α-quartz silicon(IV) oxide, interstitial fluorine atom, charge 0, spin 1/2, about C1 symmetry, nucleus: O with 2 Si at 1.60 to 1.62 Å, 2.57 Å from the atom with the most spin
functional: HSE06
isotropic ¹⁷O hyperfine coupling a: -11.7 MHz
axial ¹⁷O hyperfine coupling b (A∥ = a + 2b): -6.21 MHz
quadrupole coupling eQVzz/h of ¹⁷O: -5.34 MHz
field-gradient asymmetry η: 0.14
net spin on the atom (in its Voronoi cell): 0.032 electrons
net s spin on the atom (in its PAW sphere): 0.002 electrons